First-principles data

The (Zr_Al–Y_Al) defect complex in aluminum nitride (charge 0, spin 1/2, about Cs symmetry, nucleus: N with 3 Al at 1.88 to 1.90 Å, 1 Zr at 2.15 Å and 1 Y at 2.93 Å, 2.15 Å from the atom with the most spin) was studied in r2SCAN on HSE06 geometries (remark: in a test radical the isotropic part was over 25% off the all-electron value), where its isotropic part of the nitrogen-14 hyperfine tensor equals 1.40 MHz and its ¹⁴N anisotropic hyperfine constant b (A∥ = a + 2b) equals 2.21 MHz.
Within PBEsol on HSE06 geometries, the (Mg_B–B_N) defect complex in hexagonal boron nitride (at the measured lattice, charge 0, spin 1/2, about C1 symmetry, nucleus: N with 3 B at 1.44 to 1.45 Å, 3.15 Å from the atom with the most spin, mean of 2 alike) is found to have an isotropic part of the nitrogen-14 hyperfine tensor of 3.10 MHz, a ¹⁴N anisotropic hyperfine constant b (A∥ = a + 2b) of 1.16 MHz, an e²Qq/h (¹⁴N) of 0.13 MHz and a spin-up minus spin-down electron count in the atom's Voronoi cell of 0.022 electrons.
Within HSE06, the (Zn_Ga–Zn_Ga) defect complex in gallium nitride (charge -1, spin 1/2, about Cs symmetry, nucleus: N with 2 Ga at 1.92 to 1.93 Å and 2 Zn at 2.06 to 2.07 Å, with the most spin) is found to have an isotropic part of the nitrogen-14 hyperfine tensor of 19.1 MHz, a ¹⁴N anisotropic hyperfine constant b (A∥ = a + 2b) of 27.5 MHz, an e²Qq/h (¹⁴N) of 4.11 MHz, a η of 0.26, a spin-up minus spin-down electron count in the atom's Voronoi cell of 0.574 electrons and a s-orbital spin population in the atom's PAW sphere of 0.014 electrons.
Se on N's site in β-Si3N4 (space group P63/m) (charge +2, spin 1/2, on the N site with 3 Si at a mean 1.73 Å, about C3h symmetry, nucleus: N with 3 Si at 1.78 Å, 2.75 Å from the atom with the most spin, mean of 2 alike) was studied in PBEsol on HSE06 geometries, where its isotropic part of the nitrogen-14 hyperfine tensor equals 14.6 MHz, its ¹⁴N anisotropic hyperfine constant b (A∥ = a + 2b) equals 9.30 MHz, its e²Qq/h (¹⁴N) equals -0.94 MHz and its spin-up minus spin-down electron count in the atom's Voronoi cell equals 0.180 electrons.
The (N_O–Al_Si) defect complex in sinoite (disilicon dinitride oxide) (charge 0, spin 1, about C1 symmetry, nucleus: N with 3 Si at 1.70 to 1.73 Å, 2.71 Å from the atom with the most spin) was studied in DD-PBE0 on HSE06 geometries, where its isotropic part of the nitrogen-14 hyperfine tensor equals 3.41 MHz, its ¹⁴N anisotropic hyperfine constant b (A∥ = a + 2b) equals 1.52 MHz, its e²Qq/h (¹⁴N) equals -1.98 MHz and its spin-up minus spin-down electron count in the atom's Voronoi cell equals 0.051 electrons.